Relaxed structures from a DFT study of CN adsorbed on Al-terminated Ni2Al3(10-11)

They can include metastable forms and reference structures, such as a clean host or a free molecule. Learned potentials proposed many of the starting structures, and made any amorphous part.

A slab (Al60CNNi30), relaxed in rev-vdW-DF2 with the first 50 atoms held:
92
Lattice="11.7163 0 0 -5.5533 10.3166 0 0 0 25" pbc="T T F"
Al 5.361 1.13 6
Al 1.908 3.193 6
Al -1.546 5.256 6
Al 6.716 7.32 6
Al 3.262 9.383 6
Al 2.685 0.572 6.107
Al 8.154 1.882 6.054
Al -0.769 2.635 6.107
Al 4.7 3.946 6.054
Al 7.493 4.698 6.107
Al 1.246 6.009 6.054
Al 4.039 6.762 6.107
Al -2.208 8.072 6.054
Al 0.585 8.825 6.107
Al 6.055 10.136 6.054
Ni 9.837 0.777 7.418
Ni 6.383 2.841 7.418
Ni 2.929 4.904 7.418
Ni -0.524 6.967 7.418
Ni -3.978 9.031 7.418
Ni 7.162 0.221 7.528
Ni 3.708 2.284 7.528
Ni 0.254 4.348 7.528
Ni -3.2 6.411 7.528
Ni 5.063 8.474 7.528
Al 2.598 0.427 8.839
Al -0.856 2.49 8.839
Al 7.407 4.553 8.839
Al 3.953 6.617 8.839
Al 0.499 8.68 8.839
Al 5.391 1.179 8.892
Al 8.184 1.932 8.946
Al 1.937 3.243 8.892
Al 4.73 3.995 8.946
Al -1.517 5.306 8.892
Al 1.276 6.059 8.946
Al 6.746 7.369 8.892
Al -2.178 8.122 8.946
Al 3.292 9.433 8.892
Al 6.085 10.185 8.946
Ni 7.074 0.074 10.257
Ni 3.62 2.138 10.257
Ni 0.166 4.201 10.257
Ni -3.287 6.264 10.257
Ni 4.975 8.328 10.257
Ni 0.945 1.582 10.366
Ni 9.207 3.645 10.366
Ni 5.753 5.708 10.366
Ni 2.299 7.771 10.366
Ni -1.155 9.835 10.366
Al 8.09 1.798 11.636
Al -2.256 7.996 11.641
Al 5.996 10.047 11.621
Al 2.623 0.464 11.737
Al -0.844 2.514 11.703
Al 4.642 3.841 11.696
Al 7.425 4.573 11.688
Al 1.202 5.909 11.652
Al 3.951 6.62 11.699
Al 0.509 8.708 11.723
Al 5.409 1.21 11.816
Al 1.962 3.273 11.808
Al -1.49 5.352 11.751
Al 6.767 7.407 11.758
Al 3.31 9.471 11.753
Ni 0.808 1.377 13.15
Ni 5.676 5.57 13.143
Ni 9.844 0.852 13.243
Ni 6.454 2.952 13.205
Ni 9.13 3.473 13.15
Ni 2.185 7.6 13.168
Ni -3.955 9.077 13.249
Ni 2.994 4.973 13.307
Ni -0.466 7.024 13.26
Ni -1.282 9.657 13.254
Al 8.018 1.726 14.443
Al 7.57 4.76 14.444
Al -1.476 5.177 14.445
Al 4.078 6.872 14.442
Al -2.376 7.742 14.406
Al 3.162 9.411 14.447
Al 5.835 9.834 14.383
Al 2.582 0.459 14.529
Al -0.772 2.606 14.485
Al 1.802 3.202 14.548
Al 1.157 5.808 14.467
Al 6.703 7.289 14.483
Al 0.576 8.818 14.505
Al 5.474 1.083 14.572
Al 4.744 3.949 14.606
C 4.158 2.27 15.531
N 2.869 1.991 15.606

A slab (Al60CNNi30), relaxed in rev-vdW-DF2 with the first 50 atoms held:
92
Lattice="11.7163 0 0 -5.5533 10.3166 0 0 0 25" pbc="T T F"
Al 5.361 1.13 6
Al 1.908 3.193 6
Al -1.546 5.256 6
Al 6.716 7.32 6
Al 3.262 9.383 6
Al 2.685 0.572 6.107
Al 8.154 1.882 6.054
Al -0.769 2.635 6.107
Al 4.7 3.946 6.054
Al 7.493 4.698 6.107
Al 1.246 6.009 6.054
Al 4.039 6.762 6.107
Al -2.208 8.072 6.054
Al 0.585 8.825 6.107
Al 6.055 10.136 6.054
Ni 9.837 0.777 7.418
Ni 6.383 2.841 7.418
Ni 2.929 4.904 7.418
Ni -0.524 6.967 7.418
Ni -3.978 9.031 7.418
Ni 7.162 0.221 7.528
Ni 3.708 2.284 7.528
Ni 0.254 4.348 7.528
Ni -3.2 6.411 7.528
Ni 5.063 8.474 7.528
Al 2.598 0.427 8.839
Al -0.856 2.49 8.839
Al 7.407 4.553 8.839
Al 3.953 6.617 8.839
Al 0.499 8.68 8.839
Al 5.391 1.179 8.892
Al 8.184 1.932 8.946
Al 1.937 3.243 8.892
Al 4.73 3.995 8.946
Al -1.517 5.306 8.892
Al 1.276 6.059 8.946
Al 6.746 7.369 8.892
Al -2.178 8.122 8.946
Al 3.292 9.433 8.892
Al 6.085 10.185 8.946
Ni 7.074 0.074 10.257
Ni 3.62 2.138 10.257
Ni 0.166 4.201 10.257
Ni -3.287 6.264 10.257
Ni 4.975 8.328 10.257
Ni 0.945 1.582 10.366
Ni 9.207 3.645 10.366
Ni 5.753 5.708 10.366
Ni 2.299 7.771 10.366
Ni -1.155 9.835 10.366
Al 4.662 3.862 11.644
Al 1.196 5.921 11.647
Al -2.265 8 11.637
Al 6.002 10.062 11.641
Al 2.602 0.45 11.718
Al 8.094 1.782 11.679
Al -0.833 2.516 11.729
Al 7.415 4.568 11.71
Al -1.5 5.362 11.738
Al 3.963 6.629 11.704
Al 0.517 8.715 11.724
Al 3.332 9.471 11.738
Al 5.412 1.226 11.77
Al 1.973 3.28 11.771
Al 6.766 7.412 11.774
Ni 9.854 0.873 13.224
Ni 9.115 3.458 13.164
Ni 5.636 5.52 13.214
Ni -0.48 7.048 13.247
Ni 2.183 7.587 13.193
Ni -1.264 9.648 13.209
Ni 0.819 1.395 13.256
Ni 6.469 2.907 13.316
Ni 2.987 4.987 13.277
Ni -3.938 9.124 13.282
Al 4.526 3.616 14.404
Al 7.557 4.781 14.443
Al -1.533 5.225 14.41
Al 1.089 5.754 14.437
Al 4.086 6.884 14.439
Al -2.382 7.779 14.405
Al 3.165 9.428 14.408
Al 5.823 9.834 14.388
Al 2.761 0.678 14.457
Al 5.439 1.064 14.464
Al 1.867 3.196 14.471
Al 6.704 7.302 14.481
Al 0.589 8.825 14.507
Al -0.757 2.646 14.591
Al 8.075 1.733 14.654
C 9.799 2.285 16.244
N 8.701 2.046 16.625

A slab (Al60CNNi30), relaxed in rev-vdW-DF2 with the first 50 atoms held:
92
Lattice="11.7163 0 0 -5.5533 10.3166 0 0 0 25" pbc="T T F"
Al 5.361 1.13 6
Al 1.908 3.193 6
Al -1.546 5.256 6
Al 6.716 7.32 6
Al 3.262 9.383 6
Al 2.685 0.572 6.107
Al 8.154 1.882 6.054
Al -0.769 2.635 6.107
Al 4.7 3.946 6.054
Al 7.493 4.698 6.107
Al 1.246 6.009 6.054
Al 4.039 6.762 6.107
Al -2.208 8.072 6.054
Al 0.585 8.825 6.107
Al 6.055 10.136 6.054
Ni 9.837 0.777 7.418
Ni 6.383 2.841 7.418
Ni 2.929 4.904 7.418
Ni -0.524 6.967 7.418
Ni -3.978 9.031 7.418
Ni 7.162 0.221 7.528
Ni 3.708 2.284 7.528
Ni 0.254 4.348 7.528
Ni -3.2 6.411 7.528
Ni 5.063 8.474 7.528
Al 2.598 0.427 8.839
Al -0.856 2.49 8.839
Al 7.407 4.553 8.839
Al 3.953 6.617 8.839
Al 0.499 8.68 8.839
Al 5.391 1.179 8.892
Al 8.184 1.932 8.946
Al 1.937 3.243 8.892
Al 4.73 3.995 8.946
Al -1.517 5.306 8.892
Al 1.276 6.059 8.946
Al 6.746 7.369 8.892
Al -2.178 8.122 8.946
Al 3.292 9.433 8.892
Al 6.085 10.185 8.946
Ni 7.074 0.074 10.257
Ni 3.62 2.138 10.257
Ni 0.166 4.201 10.257
Ni -3.287 6.264 10.257
Ni 4.975 8.328 10.257
Ni 0.945 1.582 10.366
Ni 9.207 3.645 10.366
Ni 5.753 5.708 10.366
Ni 2.299 7.771 10.366
Ni -1.155 9.835 10.366
Al 4.655 3.852 11.638
Al 1.188 5.916 11.619
Al -2.249 7.997 11.635
Al 5.995 10.055 11.65
Al 2.625 0.456 11.726
Al 8.093 1.784 11.68
Al -0.848 2.497 11.708
Al 7.412 4.576 11.686
Al 3.967 6.637 11.701
Al 5.414 1.213 11.807
Al 1.961 3.28 11.752
Al -1.501 5.341 11.754
Al 6.776 7.417 11.751
Al 0.522 8.732 11.76
Al 3.312 9.467 11.812
Ni 2.18 7.553 13.13
Ni 0.86 1.407 13.174
Ni 6.444 2.958 13.217
Ni 9.112 3.494 13.166
Ni 2.992 4.949 13.236
Ni 5.638 5.566 13.162
Ni -0.503 6.992 13.223
Ni 9.868 0.873 13.307
Ni -3.942 9.117 13.251
Ni -1.255 9.646 13.259
Al 1.982 3.129 14.447
Al 4.617 3.759 14.444
Al 7.522 4.819 14.432
Al 1.099 5.698 14.39
Al 6.617 7.359 14.445
Al -2.422 7.748 14.392
Al 2.695 0.561 14.525
Al -0.695 2.7 14.462
Al -1.551 5.216 14.479
Al 4.001 6.759 14.482
Al 5.93 9.958 14.452
Al 5.302 1.192 14.557
Al 8.103 1.85 14.563
Al 0.498 8.604 14.578
Al 3.336 9.282 14.556
C 1.68 9.899 15.505
N 6.877 0.85 15.626

A slab (Al60CNNi30), relaxed in rev-vdW-DF2 with the first 50 atoms held:
92
Lattice="11.7163 0 0 -5.5533 10.3166 0 0 0 25" pbc="T T F"
Al 5.361 1.13 6
Al 1.908 3.193 6
Al -1.546 5.256 6
Al 6.716 7.32 6
Al 3.262 9.383 6
Al 2.685 0.572 6.107
Al 8.154 1.882 6.054
Al -0.769 2.635 6.107
Al 4.7 3.946 6.054
Al 7.493 4.698 6.107
Al 1.246 6.009 6.054
Al 4.039 6.762 6.107
Al -2.208 8.072 6.054
Al 0.585 8.825 6.107
Al 6.055 10.136 6.054
Ni 9.837 0.777 7.418
Ni 6.383 2.841 7.418
Ni 2.929 4.904 7.418
Ni -0.524 6.967 7.418
Ni -3.978 9.031 7.418
Ni 7.162 0.221 7.528
Ni 3.708 2.284 7.528
Ni 0.254 4.348 7.528
Ni -3.2 6.411 7.528
Ni 5.063 8.474 7.528
Al 2.598 0.427 8.839
Al -0.856 2.49 8.839
Al 7.407 4.553 8.839
Al 3.953 6.617 8.839
Al 0.499 8.68 8.839
Al 5.391 1.179 8.892
Al 8.184 1.932 8.946
Al 1.937 3.243 8.892
Al 4.73 3.995 8.946
Al -1.517 5.306 8.892
Al 1.276 6.059 8.946
Al 6.746 7.369 8.892
Al -2.178 8.122 8.946
Al 3.292 9.433 8.892
Al 6.085 10.185 8.946
Ni 7.074 0.074 10.257
Ni 3.62 2.138 10.257
Ni 0.166 4.201 10.257
Ni -3.287 6.264 10.257
Ni 4.975 8.328 10.257
Ni 0.945 1.582 10.366
Ni 9.207 3.645 10.366
Ni 5.753 5.708 10.366
Ni 2.299 7.771 10.366
Ni -1.155 9.835 10.366
Al 8.098 1.81 11.637
Al 4.647 3.865 11.638
Al 1.2 5.924 11.638
Al -2.244 7.989 11.637
Al 2.613 0.447 11.71
Al -0.845 2.513 11.71
Al 7.414 4.58 11.72
Al 6.791 7.412 11.744
Al 0.519 8.699 11.72
Al 3.308 9.493 11.744
Al 6.003 10.05 11.652
Al 5.411 1.219 11.773
Al 1.959 3.28 11.757
Al -1.491 5.343 11.773
Al 3.981 6.663 11.753
Ni 0.833 1.394 13.212
Ni 9.085 3.457 13.218
Ni 2.969 4.971 13.222
Ni 5.616 5.527 13.229
Ni 2.204 7.565 13.229
Ni -1.263 9.638 13.218
Ni 9.891 0.864 13.253
Ni 6.433 2.918 13.274
Ni -0.48 7.047 13.274
Ni -3.927 9.119 13.253
Al 7.98 1.561 14.403
Al 4.525 3.66 14.411
Al 1.078 5.719 14.411
Al 6.645 7.335 14.421
Al -2.408 7.767 14.403
Al 3.309 9.328 14.421
Al 5.904 9.882 14.449
Al 2.728 0.638 14.462
Al 5.348 1.105 14.479
Al -0.731 2.704 14.462
Al 1.898 3.177 14.455
Al 7.519 4.791 14.465
Al -1.562 5.233 14.479
Al 0.655 8.892 14.465
Al 3.993 6.684 14.656
C 3.802 6.364 16.592
N 3.662 6.127 17.727
